DFT results

crystal, case, method, remark, result
clean (111) surface of copper, "(1-ethyl-1,4-cyclohexadiene)(ethylbenzene)ruthenium adsorbed on a full inhibitor layer of butanethiol (bound by BuSH → C4H9S* + ½ H2; 6.1 per nm²), less one molecule per cell,, 1.48 nm² supercell, gas pressure 10 Pa", transition-state theory on rev-vdW-DF2//r²SCAN+rVV10, not checked against measurements; with estimated vibrations, "log10 of the equilibrium fractional coverage by the intact molecule at 250 °C, ignoring reactions -10.3"
"W(110), with half a layer of O in threefold hollows (2×1)", "reaction Ru(EtCp)2 → C14H17Ru* + H* (by C-H scission, with the H going to the surface's O; Ru(EtCp)2 = bis(ethylcyclopentadienyl)ruthenium), 1.13 nm² cell, gas at 10 Pa", transition-state theory on r²SCAN+rVV10, "this method missed its lab check on sticking probabilities; the product can fall back, so it assumes a further step that takes 1 s; with estimated vibrations", "log10 of net reaction events per site per second at 150 °C, disregarding competing reactions -3.7; log10 of net reaction events per site per second at 250 °C, disregarding competing reactions -5.7; log10 of net reaction events per site per second at 350 °C, disregarding competing reactions -7.0; log10 of net reaction events per site per second at 450 °C, disregarding competing reactions -8.0"
"Al2O3 (amorphous, bare surface)", "tetrakis(dimethylamido)hafnium adsorbed on a full inhibitor layer of aniline (bound by aniline → C6H6N* + H*; 2.7 per nm²), less one molecule per cell,, supercell area of 1.11 nm²", rev-vdW-DF2//r²SCAN+rVV10, not checked against measurements; one patch of a glass that a learned potential made, "adsorption energy of the intact molecule, negative when bound -1.16 eV"
bare c-TaN(100) (distorted), "reaction Hf(OiPr)4 → Hf(OiPr)3* + OiPr* (Hf(OiPr)4 = tetraisopropoxohafnium), 1.54 nm² supercell, gas pressure 10 Pa", transition-state theory on optB88-vdW//r²SCAN+rVV10, "r2SCAN+rVV10 missed its lab check on sticking probabilities; a structure isn't fully relaxed; its electronic state is in doubt; the ideal slab's distortion is peculiar to this cell; the product can fall back, so it assumes a further step that takes 1 s; with estimated vibrations", "log10 of net reaction events per site per second at 150 °C, disregarding competing reactions -10.0; log10 of net reaction events per site per second at 250 °C, disregarding competing reactions -8.3; log10 of net reaction events per site per second at 350 °C, disregarding competing reactions -7.1; log10 of net reaction events per site per second at 450 °C, disregarding competing reactions -6.2"
clean (0001) surface of ruthenium, "tricarbonyl(trimethylenemethane)ruthenium adsorbed on a full inhibitor layer of (3-aminopropyl)triethoxysilane (bound by APTES → SiC9H22NO3* + ½ H2; 1.3 per nm²), less one molecule per cell,, supercell area of 1.57 nm²", transition-state theory on rev-vdW-DF2//r²SCAN+rVV10, not checked against measurements; with estimated vibrations, Arrhenius E_des for intact molecular desorption at 250 °C 0.86 eV; base-10 logarithm of the rate constant for desorption of the intact molecule in s⁻¹ at 150 °C 7.9; base-10 logarithm of the rate constant for desorption of the intact molecule in s⁻¹ at 250 °C 9.9; base-10 logarithm of the rate constant for desorption of the intact molecule in s⁻¹ at 350 °C 11.2
hydroxylated hexagonal La2O3(0001) (10.0 OH/nm²), "reaction [C6H6N]* + MoO2Cl2 → Cl* + [C6H6N]MoO2Cl at a full inhibitor layer of aniline (bound by aniline + OH* → C6H6N* + H2O; 3.3 per nm²), 1.20 nm² supercell, gas pressure 10 Pa", transition-state theory on optB88-vdW//r²SCAN+rVV10, "not checked against measurements; from a constrained structure, not a true saddle; other bonds change too; the constraint may raise the top; the slab has a lower form; the surface has many forms, and lower ones may exist; with estimated vibrations", log10 of the back-reaction rate constant in s⁻¹ at 400 °C 2.7
OH-terminated amorphous HfO2 (6.7 OH nm⁻²), "Si3H8 adsorbed, 1.19 nm² supercell, gas pressure 10 Pa", transition-state theory on HSE06-D3(BJ)//r²SCAN+rVV10, not checked against measurements; one patch of a glass that a learned potential made, "log10 of the equilibrium fractional coverage by the intact molecule at 250 °C, ignoring reactions -3.7"
"OH-terminated wz-CoO(0001), 5.7 bridge-bonded OH per nm², a model for cobalt's native oxide", "reaction HfCp(NMe2)3 → Hf(C5H5)(NMe2)2* + NMe2* (HfCp(NMe2)3 = (cyclopentadienyl)tris(dimethylamido)hafnium), supercell area of 1.40 nm²", rev-vdW-DF2//r²SCAN+rVV10, r2SCAN+rVV10 missed its lab check on barriers; a lower path may exist; includes a rearrangement of the surface; this method nearly closes the oxide's gap, activation barrier from the adsorbed state 0.27 eV
"amorphous WO3 with 4.1 OH per nm² (a model of tungsten's native oxide), carrying the product of O-H* + Ru(EtCp)(NC4H4) → O-Ru(EtCp)* + pyrrole", "reaction Ru(EtCp)* + H2 → RuH(EtCp)* + H* (with that H on an atom that held the fragment), supercell area of 1.46 nm²", r²SCAN+rVV10, one patch of a glass that a learned potential made; the reference surface relaxed to a lower form, bond distance of the new H-O bond in the final state 0.97 angstrom; bond distance of the new Ru-H bond in the final state 1.60 angstrom
"H/O/TiN(111) with a full O layer on the next-layer N sites and an H:O ratio of 1:3, H sitting on O", "reaction Ru(acac)2(CO)2 → Ru(acac)2(CO)* + CO (Ru(acac)2(CO)2 = bis(acetylacetonato)dicarbonylruthenium), 1.62 nm² supercell, gas pressure 10 Pa", transition-state theory on rev-vdW-DF2//r²SCAN+rVV10, this method missed its lab check on sticking probabilities; the saddle may be that of another motion; with estimated vibrations, "log10 of net reaction events per site per second at 150 °C, disregarding competing reactions -19.4; log10 of net reaction events per site per second at 250 °C, disregarding competing reactions -17.0; log10 of net reaction events per site per second at 350 °C, disregarding competing reactions -15.3; log10 of net reaction events per site per second at 450 °C, disregarding competing reactions -14.0"
"bare tetragonal W2N(001), β-Mo2N-type", "reaction Hf(NMe2)4 → C8H23HfN4* + H* (by C-H scission, on the surface's metal atoms; Hf(NMe2)4 = tetrakis(dimethylamido)hafnium), supercell area of 1.46 nm²", optB88-vdW//r²SCAN+rVV10, r2SCAN+rVV10 missed its lab check on barriers; its electronic state is in doubt; the slab has a lower form, activation barrier from the adsorbed state 0.49 eV; apparent barrier (transition state vs. separated reactants) -3.64 eV
a-Si3N4 with 4.3 NH2/nm² and 4.3 NH/nm², "H2O adsorbed on a full inhibitor layer of butanoic acid (bound by nPrCOOH + NH2* → C4H7O2* + NH3; 4.3 per nm²), supercell area of 1.16 nm²", HSE06-D3(BJ)//r²SCAN+rVV10, r2SCAN+rVV10 missed its lab check on layers' densities and losses; one patch of a glass that a learned potential made; the slab has a lower form, "adsorption energy of the intact molecule, negative when bound -0.65 eV"
bare C54-phase TiSi2(001), "tricarbonyl(trimethylenemethane)ruthenium adsorbed on a full inhibitor layer of bis(dimethylamino)dimethylsilane (bound by SiMe2(NMe2)2 → SiC4H12N* + C2H6N*; 1.3 per nm²), 1.57 nm² supercell, gas pressure 10 Pa", transition-state theory on optB88-vdW//r²SCAN+rVV10, not checked against measurements; the adsorbed molecule has taken so much charge that it has all but reacted; the slab has a lower form; with estimated vibrations, "log10 of the equilibrium fractional coverage by the intact molecule at 250 °C, ignoring reactions -1.7"
clean (110) surface of molybdenum, "reaction Si(OH)(OtBu)3 → Si(OtBu)3* + OH* (Si(OH)(OtBu)3 = tris(tert-butoxy)(hydroxy)silane) at a full inhibitor layer of aniline (bound by aniline → C6H6N* + ½ H2; 2.6 per nm²), less one molecule per cell,, supercell area of 1.54 nm²", rev-vdW-DF2//r²SCAN+rVV10, not checked against measurements, adsorbed-product state energy with respect to the isolated reactants -0.74 eV
amorphous RuO2 film on Ru(0001) bearing 3.8 OH/nm² (model of the native oxide on Ru), "reaction O-H* + Ru(EtCp)2 → O-Ru(EtCp)* + EtCpH (Ru(EtCp)2 = bis(ethylcyclopentadienyl)ruthenium), supercell area of 1.57 nm²", r²SCAN+rVV10, this method missed its lab check on barriers; a lower path may exist; one patch of a glass that a learned potential made, activation barrier from the adsorbed state 1.57 eV; apparent barrier (transition state vs. separated reactants) 0.28 eV
bare (001)-oriented C54 TiSi2 compared to amorphous SiO2 having 4.1 OH sites per square nanometer, "initial uptake of (benzene)(1,3-cyclohexadiene)ruthenium with no inhibitor, p_precursor = 10 Pa", transition-state theory on optB88-vdW//r²SCAN+rVV10 (no better than guessing on published processes), "r2SCAN+rVV10 missed its lab check on sticking probabilities; first steps on ideal surfaces, not a film's selectivity; one patch of a glass that a learned potential made; the limits are for a further step that takes 1 s or no time; the slab has a lower form; this approach missed its lab check on selectivity; uptake on SiO2 may be too low; uptake on TiSi2(001) may be too high", lower-bound estimate of the decadic logarithm of the uptake-rate ratio of TiSi2(001) to SiO2 at 150 °C 0.0; lower-bound estimate of the decadic logarithm of the uptake-rate ratio of TiSi2(001) to SiO2 at 250 °C 0.6; lower-bound estimate of the decadic logarithm of the uptake-rate ratio of TiSi2(001) to SiO2 at 350 °C 1.3; upper bound of the log10 uptake-rate ratio of TiSi2(001) to SiO2 at 150 °C 1.1; upper bound of the log10 uptake-rate ratio of TiSi2(001) to SiO2 at 250 °C 4.5; upper bound of the log10 uptake-rate ratio of TiSi2(001) to SiO2 at 350 °C 6.9
clean (0001) surface of cobalt, "reaction CoCp2 → C10H9Co* + H* (by C-H scission; CoCp2 = bis(cyclopentadienyl)cobalt) at a full inhibitor layer of aniline (bound by aniline → C6H6N* + ½ H2; 2.0 per nm²), less one molecule per cell,, 1.47 nm² supercell, gas pressure 10 Pa", transition-state theory on rev-vdW-DF2//r²SCAN+rVV10, not checked against measurements; an unconfirmed saddle; its electronic state is in doubt; with estimated vibrations, log10 of the back-reaction rate constant in s⁻¹ at 250 °C 4.5
amorphous SiO2 with Si-bound CH3 groups at an areal density of 4.1 nm⁻², "reaction Hf(NEtMe)4 → Hf(NEtMe)3* + NEtMe* (opening one of the surface's Si-O bonds; Hf(NEtMe)4 = tetrakis(ethylmethylamido)hafnium), supercell area of 1.45 nm²", r²SCAN+rVV10, not checked against measurements; may include the release of crowding strain; one patch of a glass that a learned potential made; the slab may have a lower form, "energy of the adsorbed products relative to the separated reactants, with surface annealing -0.50 eV"
"Mo native oxide, modeled as a-MoO3 with 4.1 OH/nm²", "reaction O-H* + Mo(MeCp)(CO)2(NO) → O-Mo(CO)2(NO)* + MeCpH (Mo(MeCp)(CO)2(NO) = dicarbonyl(methylcyclopentadienyl)(nitrosyl)molybdenum), supercell area of 1.46 nm²", rev-vdW-DF2//r²SCAN+rVV10, r2SCAN+rVV10 missed its lab check on barriers; a higher saddle may lie on the way; a lower path may exist; a spin crossing wasn't calculated; one patch of a glass that a learned potential made, activation barrier from the adsorbed state 1.25 eV; apparent barrier (transition state vs. separated reactants) 0.31 eV
bare Pt(111), "reaction Hf(OiPr)4 → C12H27HfO4* + H* (by C-H scission; Hf(OiPr)4 = tetraisopropoxohafnium), 1.67 nm² cell", optB88-vdW//r²SCAN+rVV10, not checked against measurements; its electronic state is in doubt, "energy of the adsorbed products relative to the separated reactants, with surface annealing -2.67 eV"
"bare WC(0001), ending in W", "reaction Ru(dmbd)(CO)3 → Ru(dmbd)(CO)2* + CO* (Ru(dmbd)(CO)3 = tricarbonyl(2,3-dimethylbutadiene)ruthenium), 0.88 nm² cell", RPBE//r²SCAN+rVV10, r2SCAN+rVV10 missed its lab check on barriers; a lower path may exist; other bonds change too, activation barrier from the adsorbed state 0.82 eV; apparent barrier (transition state vs. separated reactants) -1.67 eV
OH-terminated amorphous Ta2O5 (4.7 OH nm⁻²), "reaction O-[C3H9Si]* + MoCl5 → O-MoCl4* + [C3H9Si]Cl at a full inhibitor layer of (dimethylamino)trimethylsilane (bound by SiMe3(NMe2) + H* → SiC3H9* + C2H7N; 3.9 per nm²), 1.27 nm² supercell, gas pressure 10 Pa", transition-state theory on r²SCAN+rVV10, not checked against measurements; a higher saddle may lie on the way; an unconfirmed saddle; one patch of a glass that a learned potential made; other bonds change too; the slab has a lower form; with estimated vibrations, "log10 of net reaction events per site per second at 550 °C, disregarding competing reactions -15.2"